Simulation summary

According to HSE06 hybrid DFT, PbSnSeS (#12) has a formation energy of -0.47 eV atom⁻¹.
According to r2SCAN+D3(BJ)-ATM, In$_{2}$B$_{2}$AsSb$_{3}$ (#25) has a formation energy of 0.29 eV atom⁻¹.
According to HSE06 hybrid DFT, Cd2HgBe2Te5 (R3m) has a formation energy of -0.39 eV atom⁻¹.
At the HSE06 hybrid DFT level, Hf2CrIn (P4/mmm) shows a volume per atom of 19.1 Å³ per atom.